HgSbAs (C2/m)
functional: DFT-HSE06
calculated band gap with spin-orbit coupling: 0.00 eV